Computed values

A Ge_Al center in trigonal MnIr3Al2 [P-3m1] (sublattice concentration 1/12) was studied in r²SCAN+rVV10, where its density of electronic states g(E) within roughly 0.4 eV on either side of the Fermi level equals 0.275 states/eV per atom, its spin polarisation near the Fermi level equals 60.91 % and its largest local spin magnetic moment μ_spin equals 3.835 Bohr magnetons.